DFT results

PuNi4 in C2/m by DFT (r2SCAN) → E<sub>f</sub> -0.23 eV/atom
Hf<sub>2</sub>ZrO in Cc, No. 9 by DFT (r2SCAN) → E<sub>f</sub> -1.50 eV/atom
Sb<sub>4</sub>O<sub>5</sub>Br<sub>2</sub> in P2<sub>1</sub>/c, No. 14 by r2SCAN+rVV10 → E<sub>f</sub> -1.30 eV/atom
LaSbO<sub>4</sub> in P2<sub>1</sub>/c, No. 14 by DFT (r2SCAN) → E<sub>f</sub> -2.58 eV/atom
AgAsO2 in C2 by DFT (r2SCAN) → E<sub>f</sub> -0.89 eV/atom
CaCu<sub>4</sub>Al<sub>8</sub> in I4/mmm, No. 139 by DFT (r2SCAN) → E<sub>f</sub> -0.29 eV/atom
K2CN2 in C2/m by r2SCAN+rVV10 → E<sub>f</sub> -0.63 eV/atom
Na2Sn4O9 in P-3c1 by DFT (r2SCAN) → E<sub>f</sub> -1.83 eV/atom